Simulation summary

- FeVF6 in R-3: MACE-MPA-0 (machine-learned potential) bulk modulus 27 GPa
- BiCa2IO6 in R3: GGA-PBEsol bulk modulus 77 GPa
- MgCdHgS3 in Cm: GGA-PBEsol bulk modulus 59 GPa
- ordered Mg0.25Cd0.25Zn0.5S in Amm2: MACE-MPA-0 (machine-learned potential) bulk modulus 62 GPa
- V3Ni in Pm-3n: r²SCAN bulk modulus 215 GPa
- La2H2ClI3 in P3m1: rVV10 bulk modulus 27 GPa
- HgRbCsGeSe4 in I222: PET-OMAD-S (machine-learned potential) bulk modulus 21 GPa
- Ga2MgSe2Te2 in C2: GGA-PBEsol bulk modulus 33 GPa